First-principles data

Formula & Space group & Case & Functional & Remark & Mn–S nearest-neighbour bond length for charge 0 [angstrom] & Mn displacement from the ideal lattice site, charge state 0 [angstrom] & Mn–S nearest-neighbour bond length for charge -1 [angstrom] & Mn displacement from the ideal lattice site, charge state -1 [angstrom] \\
\hline
ordered GeSe0.75S0.25 & P-1, no. 2 & point defect Mn_{Ge}, ordered alloy, 2i site coordinated by 1 S and 2 Se, mean distance 2.53 Å & HSE06 & this charge state isn't settled & 2.44 & 0.49 & 2.50 & 0.41 \\